Calculated properties

formula, system, functional, remark, Ru–H bond length of the newly formed bond in the product [Å]
"amorphous WO3 with 4.1 OH per nm² (a model of tungsten's native oxide), carrying the product of O-H* + Ru(dmpd)2 → O-Ru(dmpd)* + Hdmpd", "reaction Ru(dmpd)* + H2 → RuH* + Hdmpd, 1.46 nm² cell", r2SCAN+rVV10, a structure isn't fully relaxed; one patch of a glass that a learned potential made; the precursor's own reaction is doubtful, 1.55
"TiN(111), with a full layer of O in the places of the next N, and H on one O in three, carrying the product of O-H* + Ru(tmm)(CO)3 → O-Ru(CO)3(tmm·H)*", "reaction Ru(CO)3(tmm·H)* + H2 → RuH(CO)3* + tmm·H2, surface cell area 0.93 nm²", r2SCAN+rVV10, the precursor's own reaction is doubtful; the reference surface relaxed to a lower form, 1.55